DFT results

[hybrid DFT (HSE06)] GaS2 (space group P-1): calculated direct band gap = 2.20 eV, calculated fundamental gap including spin–orbit effects = 2.16 eV
[DFT (r2SCAN)] ErOF (space group R-3m): r2SCAN-calculated ε_inf = 3.22